Crystal; Symmetry; Case; Functional; Remark; Defect formation enthalpy with the Fermi energy at midgap [eV]
BaBi2O6; P-31m; substitutional La on the Ba site, at the chemical potentials of the host's decomposition phases; r²SCAN with HSE06 band edges; further charges may be stable; -0.06
o-Zr3N4; -; substitutional Ta on the Zr site, 4c site at fractional coordinates (0.07, 0.25, 0.12), chemical potentials from the compound's predicted decomposition products; r²SCAN with HSE06 band edges; further charges may be stable; -0.63
monoclinic Ga2O3; -; substitutional Br on the O site, Wyckoff position 4i (0.16, 0, 0.61), at the chemical potential limit that most favours the defect; r²SCAN with HSE06 band edges; further charges may be stable; 1.05
TaVO5; P2_1/c; substitutional Cl on the O site, Wyckoff position 4e (0.42, 0.24, 0.55), at the chemical potential limit most favorable to the defect; r²SCAN with HSE06 band edges; further charges may be stable; -0.07
Mg2(SeO3)F2; Pnma; O-on-F antisite, in the growth regime where the defect forms most readily; r²SCAN with HSE06 band edges; -; 0.76
PbB4O7; Pmn2_1; substitutional Ge on the B site, 4b site (0.12, 0.67, 0.49), under growth conditions most favorable to the defect; r²SCAN with HSE06 band edges; further charges may be stable; 1.72
MgCd3S4; P-43m; native Cd interstitial, in the growth regime where the defect forms most readily; r²SCAN+rVV10 with HSE06 band edges; further charges may be stable; 0.64
hexagonal antiperovskite Ba3SbN; -; substitutional S on the N site, in the growth regime where the defect forms most readily; r²SCAN+rVV10 with HSE06 band edges; further charges may be stable; 0.43
β-La2WO6; P2_12_12_1; substitutional Co on the W site, Wyckoff position 4a at (0.05, 0.73, 0.82), chemical potentials most favourable to the defect; r²SCAN with HSE06 band edges; further charges may be stable; 1.08
Ba2ZnN2; I4/mmm; O on N's site, in the growth that favours it most; r²SCAN with HSE06 band edges; further charges may be stable; 0.28
Sr2Bi2O2S3; C2/m; S-on-O antisite, in the growth regime where the defect forms most readily; r²SCAN with HSE06 band edges; further charges may be stable; 1.32
Ca2Ge7O16; P-4b2; substitutional Cl on the O site, Wyckoff position 8i (0.07, 0.86, 0.34), at the chemical potential limit that most favours the defect; r²SCAN with HSE06 band edges; -; 0.43
Ba3SiO5; I4/mcm; substitutional As on the Si site, in the growth regime where the defect forms most readily; r²SCAN with HSE06 band edges; further charges may be stable; 0.39
podlesnoite (BaCa2(CO3)2F2); -; substitutional S on the F site, in the growth regime where the defect forms most readily; r²SCAN with HSE06 band edges; -; 2.14
Hf3O3N2; Cm; substitutional Al on the Hf site, Wyckoff position 2a at (0, 0, 0), chemical potentials most favourable to the defect; r²SCAN with HSE06 band edges; further charges may be stable; 1.60
ZnInGaO4; R3m; substitutional Gd on the Zn site, in the growth regime where the defect forms most readily; r²SCAN with HSE06 band edges; further charges may be stable; -0.34
Ag3BiCd2O6; C2/m; substitutional W on the Bi site, at the chemical potentials of the host's decomposition phases; r²SCAN with HSE06 band edges; further charges may be stable; 0.37
Ba2NH; R-3m; substitutional O on the N site, in the growth regime where the defect forms most readily; r²SCAN with HSE06 band edges; further charges may be stable; -0.63
Ca2Ti3O8; C2/m; substitutional Nb on the Ti site, 4h site at (0, 0.27, 0.5), under the most favorable growth conditions for the defect; r²SCAN with HSE06 band edges; further charges may be stable; -1.29
baddeleyite-type NbON; P21/c; O on N's site, in equilibrium with the phases into which the crystal would decompose; r²SCAN with HSE06 band edges; further charges may be stable; -1.06
LiGeBO4; I-4; substitutional Sb on the Ge site, in the growth regime where the defect forms most readily; r²SCAN with HSE06 band edges; further charges may be stable; 1.68
BaW2TeO9; P2_1; Te-on-Ba antisite, in the growth regime where the defect forms most readily; r²SCAN with HSE06 band edges; further charges may be stable; 0.85
LuNbO4; P2/c; F on O's site, site 4g at 0.25 0.07 0.59, in the growth that favours it most; r²SCAN with HSE06 band edges; further charges may be stable; -0.76
InAlN2; I-42d; substitutional O on the N site, at the chemical potentials of the host's decomposition phases; r²SCAN with HSE06 band edges; further charges may be stable; -0.24
Li8Ta2O9; P-1; substitutional W on the Ta site, Wyckoff position 2i (0.24, 0.13, 0.64), at the chemical potential limit that most favours the defect; r²SCAN with HSE06 band edges; -; -0.67
K2AgSb3O9; Pn-3; substitutional Ba on the K site, in the growth regime where the defect forms most readily; r²SCAN with HSE06 band edges; further charges may be stable; 0.89
Ba2Nb2O7; Cmc2_1; native Nb interstitial, in the growth regime where the defect forms most readily; r²SCAN with HSE06 band edges; further charges may be stable; -5.22
BaMgBiF; P4/nmm; F-on-Bi antisite, in the growth regime where the defect forms most readily; r²SCAN+rVV10 with HSE06 band edges; further charges may be stable; 1.69
MgZn4O5; P3m1; native Zn interstitial, in the growth regime where the defect forms most readily; r²SCAN with HSE06 band edges; further charges may be stable; 0.98
orthorhombic Sc2W3O12; -; substitutional Nb on the W site, Wyckoff 8d, x = 0.14, y = 0.4, z = 0.38, optimal growth conditions for forming this defect; r²SCAN with HSE06 band edges; -; 1.47
HfTi3O8; P-1; substitutional Sm on the Hf site, in the growth regime where the defect forms most readily; r²SCAN with HSE06 band edges; -; 1.78
beta-Li3TaO4; -; substitutional W on the Ta site, in the growth regime where the defect forms most readily; r²SCAN with HSE06 band edges; -; -0.47